Computed values

Q: What does HISS give for orthorhombic Ca$_{2}$ZrO$_{4}$(100) surface in Pbam, No. 55 (11.4 Å film)?
A: The electron affinity is 2.8 eV.